Formula; Case; Theory; Remark; Result
bare W(110); "tricarbonyl(trimethylenemethane)ruthenium adsorbed on a full inhibitor layer of butanal (bound by butanal → C4H7O* + ½ H2; 4.0 per nm²), less one molecule per cell,, 1.48 nm² cell"; transition-state theory on r²SCAN+rVV10; "not checked against measurements; it binds more strongly between the inhibitors; with estimated vibrations"; "log10(A_des / s⁻¹) for molecular desorption at 250 °C 20.3; log10(k_des/s⁻¹) for molecular desorption at 150 °C 6.7; log10(k_des/s⁻¹) for molecular desorption at 250 °C 9.3; log10(k_des/s⁻¹) for molecular desorption at 350 °C 11.1"
a-HfO2 (F coverage: 6.7 nm⁻²); "reaction C4H9S* → C4H8 + S* + H* at a full inhibitor layer of butanethiol (bound by BuSH + F* → C4H9S* + HF; 4.2 per nm²), A = 1.19 nm² per cell"; r²SCAN+rVV10; "one patch of a glass that a learned potential made; the slab has a lower form"; length of the new H-O bond in the product 0.97 Å
disordered RuO2 layer on Ru(0001), with 3.8 OH per nm² (a model of ruthenium's native oxide) versus amorphous Si3N4 with 4.3 NH2 and 4.3 NH per nm²; initial uptake of tris(acetylacetonato)ruthenium with no inhibitor, precursor partial pressure 10 Pa; transition-state theory on rev-vdW-DF2//r²SCAN+rVV10 (no better than guessing on published processes); "this method missed its lab check on sticking probabilities; first steps on ideal surfaces, not a film's selectivity; one patch of a glass that a learned potential made; the slab has a lower form; this approach missed its lab check on selectivity; uptake on oxidised Ru may be too low"; "decades of uptake selectivity, oxidised Ru over Si3N4, at 150 °C 9.1; decades of uptake selectivity, oxidised Ru over Si3N4, at 250 °C 7.2; decades of uptake selectivity, oxidised Ru over Si3N4, at 350 °C 6.0"
bare (111) face of copper; "reaction C2H5S2* → C2H5S* + S* at a full inhibitor layer of 1,2-ethanedithiol (bound by ethanedithiol → C2H5S2* + ½ H2; 6.1 per nm²), A = 1.48 nm² per cell"; optB88-vdW//r²SCAN+rVV10; "r2SCAN+rVV10 missed its lab check on layers' densities and losses; the products may lie far above their lowest places"; ΔE_rxn to the adsorbed products 0.57 eV